Computed values

Q: What does r²SCAN+rVV10 give for a Mo atom (in C10H23MoN3; bonded to 3 N, and to O of the surface) of the adsorbed product of the step O-Mo(NtBu)2(NMe2)* + O → O-Mo(NtBu)2(NMeCH2)* + OH (earlier: Mo(NtBu)2(NMe2)2 binds at O-H and loses NMe2 as HNMe2) on α-cristobalite SiO2(101) with 4.9 single silanols per nm² (coverage 0.61 per nm²) (remark: the product may have lower forms)?
A: The d_min(Mo–N) is 1.74 Å, the length of the longest molybdenum–nitrogen bond is 2.11 Å, the Mo–O bond length to the surface is 1.95 Å and the height along the surface normal, measured from the adsorbate-free slab's topmost heavy atom is 1.5 Å.